Calculated properties

Al4C2SSe [I-4] was studied in r²SCAN, where its nearest-neighbour bond length d(Al–C) equals 1.96 Å, its nearest-neighbour bond length d(Al–S) equals 2.42 Å and its nearest-neighbour bond length d(Al–Se) equals 2.47 Å.
Au2Bi4Ni [R-3m] was studied in r2SCAN+rVV10, where its nearest-neighbour bond length d(Ni–Bi) equals 2.71 Å, its nearest-neighbour bond length d(Ni–Au) equals 2.85 Å and its nearest-neighbour bond length d(Au–Bi) equals 2.89 Å.